Computed values

Crystal	System	Method	Remark	Energy of the +2/+1 transition level relative to the valence-band edge of Al0.25Ga0.75N [eV]
N_3≡P configuration, P substituting for the dangling-bond Si, near the interface of Si3N4 on the polar Al0.25Ga0.75N faces	5.1 Å into the amorphous Si3N4 from interface 2, the N face, (000-1), of Al0.25Ga0.75N against Si3N4	HISS	one site in one model; a metastable level in HSE06; the defect moves or rebonds away from this site; a nearby site is lower; a lower state of another sort isn't counted; the same calculation in HSE06 missed its lab check	1.81